1. KMnF3 (potassium trifluoromanganate) in I4/mcm: r²SCAN+U average volume of potassium atoms by Bader partitioning 18.7 Å^3, average volume of manganese atoms by Bader partitioning 9.6 Å^3, average volume of fluorine atoms by Bader partitioning 14.9 Å^3
2. strontium indium niobium oxide Sr2InNbO6 in Fm-3m: r2SCAN average volume of strontium atoms by Bader partitioning 17.1 Å^3, average volume of indium atoms by Bader partitioning 10.6 Å^3, average volume of niobium atoms by Bader partitioning 8.5 Å^3, average volume of oxygen atoms by Bader partitioning 13.9 Å^3